Calculations on a gain peak (mostly the antisymmetric deformation of CH3 bonded to C) in the infrared difference spectrum (after less before, reacting groups only, field normal to the surface, 20 cm-1 line width) of the step AlMe2(OiPr) → AlMe(OiPr)* + Me* on Mo(110) (clean) (1.1 nm² surface cell) with r2SCAN+rVV10 (remark: not checked against measurements; the product may have lower forms) yield an IR intensity gain per cell, expressed as a single line of equal peak height of 5.8 km/mol.
Calculations on Ge–Ge bond breaking in GeH2(OH)–GeH3 by neutral HF accompanied by H3O⁺ in aqueous medium, a molecular model of germanium (3 more waters included explicitly, 1 mol dm⁻³ etchant with its components already associated, proceeds directly with no adduct) with r2SCAN-D4/SMD//B3LYP-D4 (remark: this method missed its lab check; the change with temperature is unreliable; ωB97M-V's barriers for Ge and SiGe are far above those from measured etch rates) yield a log10 of the Eyring rate constant per bond (s⁻¹) at 80 °C and 1 M preassociated etchant of -10.6.
With LAK on r2SCAN geometries, we obtain for an O atom (bonded to 3 In and 1 Ga; 3.28 Å from the defect) at an O vacancy (charge +2; the missing O was bonded to 3 In and 1 Ga; nearest metals In at 2.1 Å, In at 2.2 Å, In at 2.6 Å, Ga at 2.6 Å and In at 3.6 Å) in amorphous In-Ga-O with In:Ga = 3:1 (remark: such values missed their lab check; a learned potential made the glass) a nuclear quadrupole coupling constant C_Q of ¹⁷O of 2.05 MHz.
Calculations on the abstraction reaction WCl6 + GeH3 → WCl5 + GeH3Cl in the gas phase with PBE0-D3(BJ)//ωB97X-D3(BJ) (remark: the same calculation in ωB97M-V missed its lab check on transition metals' reaction enthalpies; strong spin-orbit coupling is left out) yield a ΔH_rxn at 298 K of -185.9 kJ/mol.